Calculated properties

According to revTPSS, hexagonal Pb2V in P6_222, No. 180 has a density of states within about 0.2 eV of the Fermi level of 0.684 states/eV per atom, a spin polarisation near the Fermi level of 4.37 % and a largest spin moment on one atom of 1.464 μB.